Simulation summary

r²SCAN+rVV10 with independent particles and HSE06's gap, at 589 nm run on NaBa2CuO4 (I4/mmm) finished: birefringence Δn at 589 nm for a photon energy below the direct gap = 0.315, sub-direct-gap refractive index n(589 nm) = 2.13
r2SCAN meta-GGA run on monoclinic ThBC2P (C2, No. 5) finished: computed energy band gap = 0.0 eV
r2SCAN meta-GGA run on tetragonal ThCo2Ge2 (thorium cobalt germanide) (P4/nmm, No. 129) finished: volume per atom = 16 Å3/atom
r²SCAN+rVV10 run on tetragonal HgCl4 (mercury chloride) (I4/m, No. 87) finished: volume per atom = 26 Å3/atom
r2SCAN meta-GGA run on LuNi2In7 (I4/mmm) finished: planar-surface α_s = 35 %, −ε′/ε″ (633 nm) = 0.38, reflectance at 633 nm = 64 %, visible light transmission (VLT) at 10 nm film thickness = 19 %, ΔR between polarizations at 633 nm = 11 points, avg. imaginary dielectric constant from band-to-band transitions (800–2500 nm) = 38.4
HSE06+D3 run on tetragonal Al2SeS2 (I4_1md, No. 109) finished: magnetic moment = 0.0 Bohr magnetons per atom
r²SCAN, from the optical spectrum run on Mg6Ti2SiC (P3m1) finished: conduction-electron plasma energy = 3.32 eV
r2SCAN meta-GGA run on Li6Ir7Al16 (Fm-3m) finished: CIELAB a* − b* = -20
r2SCAN meta-GGA run on AgCu2PSe3S (Pmn21) finished: volumetric mass density = 5.31 g/cm3, energy relative to competing phases = 4 meV atom⁻¹, atomization energy per atom = 3.30 eV atom⁻¹
DFT (PBEsol) run on B2 CaCd (Pm-3m) finished: smallest principal value of the phonon-limited resistivity tensor at room temperature = 11.08 μΩ-cm, resistivity anisotropy ρ_max/ρ_min = 1.00, square-wire resistivity ρ (w = 8 nm, T = 300 K) = 18.3 μΩ-cm
DFT (PBEsol) run on C15 LuRh2 (Fd-3m, No. 227) finished: resistivity anisotropy ρ_max/ρ_min = 1.00, smallest principal value of the phonon-limited resistivity tensor at room temperature = 26.99 μΩ-cm, square-wire resistivity ρ (w = 8 nm, T = 300 K) = 45.7 μΩ-cm, Drude relaxation time at room temperature = 13.0 fs, plasma frequency (PBEsol) = 3.73 eV, Ziman resistivity ρ_e-ph at T = 77 K = 4.72 μΩ-cm
r2SCAN meta-GGA run on rhombohedral Li2TaH5 (lithium tantalum hydride) (R-3m, No. 166) finished: ΔE_f = -0.3 eV atom⁻¹